Calculated properties

PBEsol on r²SCAN geometries run on α-quartz SiO2(0001) (9.7 geminal silanols per nm²) with 6.3 OH per nm² replaced by Cl, one impact of a neutral 25 eV Ar atom, incident along the normal, aimed at a point 0.1 Å from the highest Si atom, on a line that passes 1.97 Å from Cl 2.7 Å above the top and 1.32 Å from H 1.7 Å above the top, slab at 0 K (remark: not checked against measurements; one trajectory, not a mean; too near zero to tell its sign) finished: energy of the relaxed post-impact slab and all outgoing species at rest, relative to the initial slab plus the isolated projectile = 0.32 eV